{"compound": "Mg3Ag12Ga", "space_group": "P4/mmm", "method": "DFT (r2SCAN)", "volume per atom [Å³ per atom]": 17}
{"compound": "Bi2F7", "space_group": "P21/m", "method": "r2SCAN+rVV10", "volume per atom [Å³ per atom]": 15}
{"compound": "BaCuTiS3", "space_group": "Cmcm", "method": "DFT (r2SCAN)", "volume per atom [Å³ per atom]": 21}
{"compound": "Cs2BaPuO6", "space_group": "Fm-3m", "method": "DFT (r2SCAN)", "volume per atom [Å³ per atom]": 20}
{"compound": "Hf2Au6Ga", "space_group": "C2/m", "method": "DFT (r2SCAN)", "volume per atom [Å³ per atom]": 18}
{"compound": "Ba3CdPu2O9", "space_group": "P321", "method": "r2SCAN+U", "volume per atom [Å³ per atom]": 16}
{"compound": "PdAlF6", "space_group": "P-1", "method": "DFT (r2SCAN)", "volume per atom [Å³ per atom]": 11}
{"compound": "HfNi2As", "space_group": "P63/mmc", "method": "DFT (r2SCAN)", "volume per atom [Å³ per atom]": 14}
{"compound": "Sc2NiGa3", "space_group": "Cm", "method": "DFT (r2SCAN)", "volume per atom [Å³ per atom]": 17}
{"compound": "ScHfZr4Ge4", "space_group": "P4/m", "method": "DFT (r2SCAN)", "volume per atom [Å³ per atom]": 19}
{"compound": "Tl5Cd3Cl12", "space_group": "P-62m", "method": "r2SCAN+rVV10", "volume per atom [Å³ per atom]": 27}
{"compound": "Ba2Ge3Si", "space_group": "Fmmm", "method": "DFT (r2SCAN)", "volume per atom [Å³ per atom]": 28}